Co1 Ni2 Pd1 Si8 (Cm, monoclinic), +0.8% biaxial strain in the (010) plane by GGA-PBEsol → mean density of states in a window of roughly ±0.4 eV centred on EF 0.228 states/eV per atom, strain-induced change in total energy 1.345 meV per atom, mean in-plane stress (negative in compression) 2.078 GPa
Hg8 S4 Se1 Te3 (Cmm2, orthorhombic), on the lattice of In8SeS4Te3 by GGA-PBEsol → mean density of states in a window of roughly ±0.4 eV centred on EF 0.462 states/eV per atom
Cd1 Mn3 Te4 (P-3m1, trigonal), no spin by GGA-PBE → mean density of states in a window of roughly ±0.4 eV centred on EF 0.996 states/eV per atom, E − EFM (FM-initialized reference) 576.4 meV per Mn atom
Mn1 O2 Pt1 (P4/mmm, tetragonal) by WC → mean density of states in a window of roughly ±0.4 eV centred on EF 0.386 states/eV per atom, maximum site-projected spin moment 4.348 Bohr magnetons
Al10 Co3 Pt1 Rh1 (Pm, monoclinic), +2.25% biaxial strain in the (001) plane, other dimensions held by GGA-PBEsol → mean density of states in a window of roughly ±0.4 eV centred on EF 0.443 states/eV per atom, strain-induced change in total energy 13.81 meV per atom, mean in-plane stress (negative in compression) 5.976 GPa
Sn2Si5C2Ge5 (R3m), +1% uniaxial strain along [0001] by GFN1-xTB (tight binding) → mean density of states in a window of roughly ±0.4 eV centred on EF 0.157 states/eV per atom
Mn1 S2 (Pa-3, cubic) by GGA-PBEsol → mean density of states in a window of roughly ±0.4 eV centred on EF 0.636 states/eV per atom, spin polarization around the Fermi energy -94.54 %, maximum site-projected spin moment 1.076 Bohr magnetons [lab value: Mn1 S2 (pyrite, Pa-3): ordered moment 5 μB (for Mn)]
Hf1 S3 Se7 Ti4 (P3m1, trigonal), -1.2% biaxial strain in the (0001) plane by r²SCAN → mean density of states in a window of roughly ±0.4 eV centred on EF 0.197 states/eV per atom
Y2C3 (I-43d), +1.5% biaxial strain in the (001) plane by GGA-PBEsol → mean density of states in a window of roughly ±0.4 eV centred on EF 0.361 states/eV per atom, strain-induced change in total energy 5.005 meV per atom, mean in-plane stress (negative in compression) 4.241 GPa
Cu1 Mg1 O8 W2 (P2, monoclinic) by GGA-PBE → mean density of states in a window of roughly ±0.4 eV centred on EF 0.212 states/eV per atom, spin polarization around the Fermi energy -82.61 %, maximum site-projected spin moment 0.623 Bohr magnetons
Se8 Sn3 Ti1 (P2/m, monoclinic), +2.25% biaxial strain in the (100) plane by vdW-DF2 (remark: doubtful: it relaxed to a cell whose proportions differ from the given one's by over 8%) → mean density of states in a window of roughly ±0.4 eV centred on EF 0.688 states/eV per atom, strain-induced change in total energy 5.628 meV per atom, mean in-plane stress (negative in compression) 1.300 GPa
Se1 Te7 W4 (Pm, monoclinic) by r2SCAN+rVV10 → mean density of states in a window of roughly ±0.4 eV centred on EF 0.244 states/eV per atom
GeGa4Te7 (P-3m1) by PBE+D3(BJ) → mean density of states in a window of roughly ±0.4 eV centred on EF 0.439 states/eV per atom
C7 Ge1 Sn8 (P3m1, trigonal), -0.8% biaxial strain in the (0001) plane by LDA → mean density of states in a window of roughly ±0.4 eV centred on EF 0.159 states/eV per atom
C36 NbCo2 by GGA-PBEsol → mean density of states in a window of roughly ±0.4 eV centred on EF 1.489 states/eV per atom
Nb1 O8 Ti1 V2 (Pm, monoclinic), +2.25% shear strain between [010] and [100] by GGA-PBE → mean density of states in a window of roughly ±0.4 eV centred on EF 0.306 states/eV per atom, spin polarization around the Fermi energy 60.32 %, maximum site-projected spin moment 1.297 Bohr magnetons, strain-induced change in total energy 0.464 meV per atom, shear stress τ 0.493 GPa
Mo3 S8 Ti1 (P-6m2, hexagonal), -3% biaxial strain in the (0001) plane, other dimensions held by r2SCAN+D3(BJ) (remark: doubtful: the average over energy may be far from the value at the Fermi level itself, and can even change the other way) → mean density of states in a window of roughly ±0.4 eV centred on EF 0.112 states/eV per atom
Hf3 Mo1 N6 Ti2 (C2/m, monoclinic) by LAK → mean density of states in a window of roughly ±0.4 eV centred on EF 0.402 states/eV per atom
Sn3Si5 (Pm), on the lattice of Ge3Si5 by GGA-PBE → mean density of states in a window of roughly ±0.4 eV centred on EF 0.275 states/eV per atom
Cu1 S4 V2 (Fd-3m, cubic) by LDA → mean density of states in a window of roughly ±0.4 eV centred on EF 0.830 states/eV per atom, spin polarization around the Fermi energy 63.04 %, maximum site-projected spin moment 1.536 Bohr magnetons
Ru1 W1 (Imma, orthorhombic) by LDA+SOC → mean density of states in a window of roughly ±0.4 eV centred on EF 0.861 states/eV per atom
Ga5 In1 N5 Sb1 (P3m1, trigonal) by r²SCAN → mean density of states in a window of roughly ±0.4 eV centred on EF 0.095 states/eV per atom
C1 Si1 Sn1 V1 (P3m1, trigonal) by rev-vdW-DF2 → mean density of states in a window of roughly ±0.4 eV centred on EF 0.742 states/eV per atom, spin polarization around the Fermi energy 16.24 %, maximum site-projected spin moment 1.739 Bohr magnetons
Co2 Cu7 Fe3 (P-4m2, tetragonal) by GGA-PBEsol → mean density of states in a window of roughly ±0.4 eV centred on EF 0.882 states/eV per atom, spin polarization around the Fermi energy -62.69 %, maximum site-projected spin moment 2.593 Bohr magnetons